DFT results

| Formula | Symmetry | Functional | Result |
|---|---|---|---|
| YScZr₂N₄ | P4/mmm, #123 | r2SCAN meta-GGA | E_form -2.0 eV/atom |
| LiGa₆Si | Cmc2₁, #36 | strained cells' levels (r2SCAN, without spin-orbit coupling) | deformation potential constant for holes 1.9 eV |